compound & space group & case & theory & result \\
\hline
LaLuCu$_{2}$O$_{6}$ & R32 & at 8 GPa & DFT-r2SCAN & unit-cell parameter a 5.383 Å; lattice parameter c 12.65 Å; D$_{calc}$ 8.427 g/cc; mean NN distance 1.993 Å; smallest first-neighbour distance of copper 1.909 Å; longest Cu–neighbour distance in the first coordination sphere 1.935 Å \\
CaPb$_{4}$S$_{5}$ & I4/m & - & DFT-HSE06 & unit-cell parameter a 9.361 Å; lattice parameter c 5.936 Å; D$_{calc}$ 6.570 g/cc; mean NN distance 2.884 Å \\